Simulation summary

compound  space group  system  method  remark  result
amorphous InGaZnO4  -  O atom (bonded to 1 In, 1 Ga and 1 Zn; 3.73 Å from the defect) at an O vacancy holding two H (charge +2; as one H on metal and a hydroxyl; the missing O was bonded to 2 In, 1 Ga and 1 Zn; nearest metals Ga at 2.0 Å, In at 2.2 Å, Zn at 2.5 Å, In at 2.5 Å and Zn at 3.2 Å)  r2SCAN  such values missed their lab check; a learned potential made the glass  quadrupole coupling C_Q of ¹⁷O 4.42 MHz; field-gradient asymmetry η 0.89
cubic NiAl  Pm-3m  magnesium-for-aluminum substitution (Mg_Al), Δμi ≤ 0 and vacancy E_f ≥ 0 as the only bounds on the rich limits, no limits from other compounds  r2SCAN  not checked against measurements  solution energy (Ni-rich, Mg from bulk Mg) -0.29 eV; solution energy (Al-rich, Mg from bulk Mg) 0.77 eV
H-passivated Si(001)-(2×1) with one P atom immediately below the reaction site  -  reaction Ge2H6(g) + H* → GeH3* + GeH4(g) (exchange with a surface group; the two bonds swap partners) at a surface Si atom, periodic surface cell, 2.36 nm²  r2SCAN+rVV10  -  zero-point correction to the adsorption energy before reaction 0.03 eV; zero-point correction to the reaction energy (from the separated reactants to the separated products) -0.02 eV
Al at the coincidence interface of Cu(001) with TiN(001)  -  one solute atom per 0.83 nm², matched at 13:9 surface cells, rotated by 33.7°, TiN strained by 1.5% and 1.5%  r2SCAN  this method missed its lab check; an idealized interface, with no sites tried inside the TiN  Rice-Wang change in the work of separation per solute atom (negative if embrittling) (solute on the Cu fracture surface) 0.11 eV; change in the work of separation per area (solute on the Cu fracture surface) 0.02 J/m²
the gas-phase dissociative ionization e⁻ + Sn(acac) → Sn⁺ + acac + 2 e⁻  -  acac: acetylacetonato  CCSD(T)//ωB97X-D3(BJ)  not checked against measurements  thermochemical threshold energy at 0 K 10.68 eV
hydrogen-terminated silicon (100)-(2×1) with one hydrogen atom at each end of every dimer  -  band of the antisymmetric B-Cl stretch of Cl bonded to B (one mode per cell) at the reacting site after the step Si-H* + BCl3 → Si-BCl2* + HCl, supercell cross-section 1.2 nm²  PBEsol  the product may have lower forms  harmonic wavenumber 888 cm-1
gas-phase dissociation GaMe2(NHtBu) → GaMe2 + NHtBu  -  -  r2SCAN-D4//ωB97X-D3(BJ)  not checked against measurements  bond dissociation energy at 0 K 3.47 eV
In-Ga-Zn oxide (amorphous, 1:1:2 metal atomic ratio)  -  O atom (neighbours Ga at 1.89 Å (which has 4 O), Zn at 1.97 Å (4 O), Zn at 2.01 Å (4 O), Zn at 2.04 Å (4 O); 2.21 Å from the defect) at an O vacancy (charge +2; the missing O was bonded to 2 Ga and 1 Zn; nearest metals Ga at 1.7 Å, Zn at 1.9 Å, Ga at 1.9 Å, Zn at 3.3 Å and In at 3.3 Å), 1 eV broadening, energies calibrated against the measured ZnO peak  LAK with a full core hole on r2SCAN geometries  such values missed their lab check; a learned potential made the glass; the structure isn't a minimum in HSE06; includes a lasting rearrangement of the glass  onset of the O K-edge absorption (where the cross-section reaches 0.25 Mb) 532.70 eV; centroid of the O K-edge absorption (over 528 to 548 eV) 538.54 eV; peak energy of the O K-edge absorption (1st of 2 peaks) 535.3 eV; peak energy of the O K-edge absorption (2nd of 2 peaks) 545.0 eV
alpha-Al2O3  -  tin-for-aluminum substitution (Sn_Al), charge 0, spin 1/2, about C3 symmetry, nucleus: Al with 6 O at 1.82 to 1.99 Å, 3.19 Å from the atom with the most spin, mean of 3 alike  HSE06  this charge is never the stable one; the isotropic part lacks core polarization  principal ²⁷Al hyperfine value (smallest in size) -1.92 MHz; principal ²⁷Al hyperfine value (middle in size) -2.86 MHz; principal ²⁷Al hyperfine value (largest in size) -3.62 MHz
the gas-phase dissociative electron attachment e⁻ + Si(O)H(OH) → SiH(OH)⁻ + O  -  -  CCSD(T)//ωB97X-D3(BJ)  not checked against measurements  thermochemical threshold energy at 0 K 5.96 eV
electron-impact dissociative attachment of SbFCl2 gas forming SbCl2 and F⁻  -  -  PBE0-D3(BJ)//ωB97X-D3(BJ)  not checked against measurements  thermochemical threshold energy at 0 K 1.26 eV
Si nitride Si-N bond cleavage by HF2⁻ (Si(NH2)2F-NHSiH3 cluster, aqueous phase)  -  no further explicit waters, etchant at 1 mol/L, associative path  PBE0-D3(BJ)/SMD//B3LYP-D4  this method missed its lab check; with so few waters the separated reactants lie too high, so the etchant seems too reactive  Gibbs energy of the product complex relative to the separated reactants (25 °C) -35.5 kJ/mol
conversion of adsorbed Al(C2H5)3 and adsorbed ScCl3 into adsorbed Al(C2H5)3Cl and adsorbed ScCl2 on Al/Sc-terminated Al3Sc(111)  -  -  harmonic transition-state theory on rev-vdW-DF2  this method missed its lab check on barriers; the saddle is only one stage's, and another may be higher; DFT didn't follow the whole path  log10 of the forward rate constant in s⁻¹ (200 °C, per site at unit coverages) -3.3; log10 of the forward rate constant in s⁻¹ (300 °C, per site at unit coverages) -0.6; log10 of the forward rate constant in s⁻¹ (400 °C, per site at unit coverages) 1.2; log10 of the backward rate constant in s⁻¹ (300 °C, per site at unit coverages) 8.7
Li–Mo pair (neutral atoms, isolated)  -  lowest state identified, atoms colliding head-on, vs. initial relative kinetic energy  scalar-relativistic ωB97M-V  not checked against measurements  distance of closest approach (at 1000 eV) 0.3164 Å; distance of closest approach (at 3000 eV) 0.1823 Å
polar orthorhombic (Pca21) HfO2 with Dy on 12.5% of the cation sites and compensating vacancies on 3.12% of the O sites  -  stress-free, one quasi-random Hf28Dy4O62 cell, uniform polarization reversal with the polar and spacer layers swapping roles  LDA  not checked against measurements  switching barrier 47.4 meV per formula unit; energy of the reversed state relative to the start, with the dopants left in place 44.8 meV per formula unit; spontaneous polarization (half the charge switched along c) 43.5 μC/cm²
cubic RuAl  Pm-3m  one O atom captured by the Al monovacancy, O with 2 Al and 2 Ru neighbors, one Ru leaving its site to form the antisite Ru_Al  r2SCAN  not checked against measurements; the lone vacancy reconstructs, with one Ru atom moved from its own site to a site of Al  binding energy of interstitial O to the vacancy (positive if they attract, without zero-point energy) 0.82 eV; binding energy of interstitial O to the vacancy (positive if they attract, with zero-point energy) 0.84 eV
clean TiN(100) surface  -  N atom (bonded to 2 C and Ta, and to Ti of the surface; one of 3 alike) of intact adsorbed Ta(NMe2)5, surface coverage 0.86 nm⁻²  r2SCAN+rVV10  -  bond length N-C 1.47 Å; bond length N-Ta 2.27 Å; bond length N-Ti (to the surface) 2.28 Å; height above the adsorbate-free surface's top heavy atom 2.3 Å
splitting of the B–O bond of B(OH)2-OSi(OH)3 (a molecular model of borosilicate glass) on reaction with H3PO4 in water  -  2 extra explicit H2O, [etchant] = 1 M, associative pathway  ωB97M-V/C-PCM//B3LYP-D4  this method missed its lab check; in ωB97M-V/SMD it lies below a neighboring minimum, so is no barrier from that side  Gibbs energy of the second transition state relative to the separated reactants (H transfer, 25 °C) 44.0 kJ/mol
cubic PtAl  P213  unsupported Ø 0.87 nm nanowire with [100] axial orientation, made, 20 atoms per unit cell, composition Al10Pt10, T = 300 K, transport along the wire axis  RPBE on rescaled r2SCAN geometries  not checked against measurements; very sensitive to the Fermi level  ballistic conductance 2.25 G₀; ballistic conductance per cross-sectional area 0.285 ×10¹⁵ S/m²; ratio to the bulk's ballistic conductance per area 1.23; ratio to the bulk's conductivity (at the same constant relaxation time) 0.784
clean (110) surface of molybdenum  -  surface Mo atom (bonded to 10 Mo, and to C of the adsorbate; level with the adsorbate-free surface's top heavy atom; one of 4 alike) beside reacted CF2 (split into CF (on Mo) and F (on Mo)), surface coverage 0.89 nm⁻²  PBEsol ΔSCF on r2SCAN+rVV10 geometries  its lab check passed, but had no case like this; other products may be lower  core-level Mo 3d5/2 binding energy (from the Fermi level, calibrated to one measured line) 227.71 eV; core-level Mo 3d5/2 binding-energy shift (relative to the substrate's own line) -0.19 eV
aminated monoclinic HfO2(001), with 3.8 bridging NH2 and 3.8 bridging OH per nm²  -  band of the antisymmetric N-H stretch of NH2 bonded to two Hf (4 modes per cell), 1.1 nm² cell  PBEsol  such values missed their lab check in r2SCAN+rVV10  harmonic wavenumber (intensity-weighted mean) 3482 cm-1
cubic Ge  Fd-3m  Cu interstitial at the perfect screw (0°) dislocation, Burgers vector 1/2⟨110⟩, line along ⟨110⟩, core structure: glide set, reconstructed with a double period, one defect per 16.1 Å of line  r2SCAN  this method missed its lab check in Si; the clean core has a lower form, which was corrected for  binding energy to the dislocation (positive if they attract, Fermi level 0.05 eV above the valence band) 0.60 eV; binding energy to the dislocation (positive if they attract, Fermi level 0.15 eV above the valence band) 0.60 eV
intact Ga–O bond near the amorphous HfO2/amorphous InGa3Zn2O8 interface  -  2.2 Å into the amorphous InGa3Zn2O8 from interface 1, total charge 0, reaction: Ga-O + HF → Ga-F + H-O  HISS  one path at one site in one model; the bonds that change differ from those named; an end point may not be fully relaxed; the path dips below its end; the products have a lower arrangement; not checked against measurements  energy of the final state relative to the neutral site alone and HF in the gas -0.03 eV
O in place of one Si atom 4.4 Å below the Si-terminated tetragonal MoSi2(112) surface  -  O relaxes off the site  RPBE on rescaled rev-vdW-DF2 geometries  the same calculation in rev-vdW-DF2 missed its lab check on pure metals  substitution energy (O taken from gaseous H2O minus H2, Si returned to solid Si) 3.87 eV
gaseous ZrCl3  -  name: zirconium trichloride  CCSD(T)//ωB97X-D3(BJ)  -  vertical ionization energy 8.08 eV
In-Ga-Zn oxide (amorphous, 2:3:1 metal atomic ratio)  -  O atom (bonded to 2 Ga and 1 Zn at 1.83 to 2.24 Å), pristine, quenched model 2  r2SCAN with semicore states  such values missed their lab check; a learned potential made the glass  quadrupole coupling C_Q of ¹⁷O 4.98 MHz
appearance of H⁺ from gaseous CHFClBr under electron impact (co-products: CFClBr + 2 e⁻)  -  -  r2SCAN-D4//ωB97X-D3(BJ)  -  thermochemical threshold energy at 0 K 17.47 eV
wet-etch step in which aqueous OH⁻ breaks the Ga-N bond of the GaN cluster model GaCl2(H2O)-NH2  -  with 3 extra water molecules treated explicitly, 1 mol L⁻¹ etchant, via hydrolysis  PBE0-D3(BJ)/SMD//B3LYP-D4  this method missed its lab check; the change with temperature is unreliable; the metal has fewer neighbors than in many solids, so may react far more easily than its film; the metal may hold too few waters; ωB97M-V's barriers on metals are below measured ones  log10 of the Eyring rate per bond in s⁻¹ (80 °C, 1 mol/L of etchant) 9.1
α-cristobalite SiO2(101) with 4.9 single silanols per nm²  -  reaction O-SiH2(NEt2)* → O-SiH3* + EtN=CHMe (β-hydride elimination; following O-H* + SiH2(NEt2)2 → O-SiH2(NEt2)* + HNEt2; the grafted Si is bonded to one O of the surface), 1.63 nm² cell  RPBE//r2SCAN+rVV10  not checked against measurements  reaction energy (to the separated products) 0.99 eV; reaction energy (to the separated products, at the best site found) 1.01 eV; reaction energy (to the adsorbed products, before desorption) 0.96 eV; desorption energy of the gaseous product 0.03 eV
the gas-phase dissociative electron attachment e⁻ + TeOCl → TeCl⁻ + O  -  -  PBE0-D3(BJ)//ωB97X-D3(BJ)  not checked against measurements  thermochemical threshold energy at 0 K 1.30 eV
(Al, H) co-doped rutile TiO2 (1 Ti-site Al and 1 interstitial H in 8 f.u.)  -  lowest-energy configuration sampled, (110) thin film at -2% biaxial epitaxial strain, space group P1, axes referred to ideal rutile with a ≤ b  PBEsol on r2SCAN+rVV10 geometries  not checked against measurements  mean Born effective charge of O along a -2.72 e; mean Born effective charge of O along b -2.79 e; mean Born effective charge of O along c -3.25 e; mean Born effective charge of H along a 0.95 e; mean Born effective charge of H along b 0.57 e; mean Born effective charge of H along c 0.41 e
amorphous In-Ga oxide (In:Ga = 3:1)  -  In atom (bonded to 6 O; 3.62 Å from the defect) at an O vacancy holding one H (charge +1; as H on metal; the missing O was bonded to 3 In and 1 Ga; nearest metals Ga at 1.8 Å, In at 2.3 Å, In at 2.4 Å, In at 2.8 Å and In at 3.7 Å)  r2SCAN  such values missed their lab check, which had only other elements; a learned potential made the glass  quadrupole coupling C_Q of ¹¹⁵In 296 MHz; field-gradient asymmetry η 0.13